Computed values

ordered SnSi₀.₂₅Ge₀.₇₅Se₃ (P1) was studied in HSE (remark: doubtful: it includes the strain energy of another functional's geometry), where its energy of mixing from SnGeSe3 and SnSiSe3 in the P21/c structure equals 0.402 meV/atom.